Simulation summary

compound & space group & system & functional & result \\
\hline
PdGeTe3 & C2/m & - & r²SCAN+rVV10 & crystal density 6.164 g cm⁻³; avg. NN distance r_NN 2.608 angstrom; cell parameter a 15.90 angstrom; unit-cell parameter b 3.945 angstrom; conventional unit-cell parameter β 104.5 °; average Te-site bond length (first coordination sphere) 2.617 angstrom \\
rhombohedral vanadium iron aluminum silicide (VFe4AlSi2) & #166 & R-3m chemical order, 50% hetero-pairs & r2SCAN & crystal density 6.929 g cm⁻³; avg. NN distance r_NN 2.369 angstrom; cell parameter a 3.924 angstrom; c 38.55 angstrom \\
rhombohedral ordered ZnSe0.125Te0.875 & #160 & - & r2SCAN & crystal density 5.580 g cm⁻³; avg. NN distance r_NN 2.608 angstrom; cell parameter a 4.287 angstrom; c 83.88 angstrom; mean distance between the zinc site and the 4 closest atoms 2.624 angstrom \\
rhombohedral Ca2BO3F & #167 & - & HSE06 & crystal density 1.697 g cm⁻³; avg. NN distance r_NN 1.714 angstrom; cell parameter a 5.304 angstrom; c 38.06 angstrom; mean distance between the calcium site and the 4 closest atoms 2.216 angstrom \\
tetragonal ordered Cs0.5Rb0.5CdBi & #99 & - & PBEsol & crystal density 6.532 g cm⁻³; avg. NN distance r_NN 3.266 angstrom; cell parameter a 4.987 angstrom; c 8.803 angstrom; mean distance between the cadmium site and the 4 closest atoms 3.035 angstrom \\
rhombohedral Ru-Rh-Al compound Ru2RhAl4 & #166 & - & r2SCAN & crystal density 6.686 g cm⁻³; avg. NN distance r_NN 2.507 angstrom; cell parameter a 4.200 angstrom; c 20.14 angstrom; mean distance between the ruthenium site and the 11 closest atoms 2.661 angstrom \\
BaIrRhO6 & P-31c & - & r2SCAN & crystal density 6.521 g cm⁻³; avg. NN distance r_NN 2.027 angstrom; cell parameter a 5.290 angstrom; c 11.11 angstrom \\
In2AsSb & P1 & - & r2SCAN & crystal density 5.564 g cm⁻³; avg. NN distance r_NN 2.703 angstrom \\
orthorhombic Ni-Ru compound Ni2Ru7 & #71 & - & r2SCAN & crystal density 11.75 g cm⁻³; avg. NN distance r_NN 2.554 angstrom; cell parameter a 2.660 angstrom; unit-cell parameter b 3.728 angstrom; c 23.52 angstrom; mean distance between the ruthenium site and the 12 closest atoms 2.648 angstrom \\
orthorhombic HfGe2SiO8 & #65 & - & r2SCAN & crystal density 6.848 g cm⁻³; avg. NN distance r_NN 1.861 angstrom; cell parameter a 6.209 angstrom; unit-cell parameter b 6.387 angstrom; c 5.869 angstrom; mean distance between the hafnium site and the 6 closest atoms 2.037 angstrom \\
monoclinic UCa2Sb2O10 & #12 & - & HSE06 & crystal density 5.583 g cm⁻³; avg. NN distance r_NN 1.924 angstrom; cell parameter a 13.36 angstrom; unit-cell parameter b 5.757 angstrom; c 5.663 angstrom; conventional unit-cell parameter β 99.71 ° \\
orthorhombic Ta-W-Ru compound Ta3W2Ru3 & #44 & - & r2SCAN & crystal density 15.89 g cm⁻³; avg. NN distance r_NN 2.681 angstrom; cell parameter a 3.154 angstrom; unit-cell parameter b 4.421 angstrom; c 18.19 angstrom; average Ru-site bond length (first coordination sphere) 2.827 angstrom \\